DFT results

| compound | symmetry | case | method | theoretical minimum direct energy gap [eV] |
|---|---|---|---|---|
| LiBeAs | P63mc | (11-20) surface, 7.7 Å thick layer | HISS | 2.028 |
| Na3Sr3Sb2Bi | - | (10-10) thin film, slab thickness of about 14 Å, indexed in the ordered cell, Sr atoms nearest the surface replaced with Ca | HISS | 1.181 |